Formula & Symmetry & Case & Method & Remark & Highest zone-center phonon frequency [cm⁻¹] \\
\hline
PNO & P32 & - & r²SCAN & without LO-TO splitting & 1340 \\
NiAl & Pmmn & - & r²SCAN & without LO-TO splitting & 369 \\
B2 PdCu & Pm-3m & -0.5% biaxial strain in the (111) plane & r²SCAN & without LO-TO splitting & 219 \\
Al5N2Sb3 & Imm2 & - & PET-OMat-S (machine-learned potential) & without LO-TO splitting & 630 \\
BaAuO4 & P-1 & - & GGA-PBEsol & doubtful: it relaxed to a cell whose proportions differ from the given one's by over 8%; without LO-TO splitting & 1152 \\
L12 CoPd3 & - & - & EAM (force field) & without LO-TO splitting & 232 \\
Sn3NO4F3 & R3 & P = 10 GPa & r²SCAN & without LO-TO splitting & 1380 \\
Pt3Cu2 & R-3m & - & PET-OMat-S (machine-learned potential) & without LO-TO splitting & 233 \\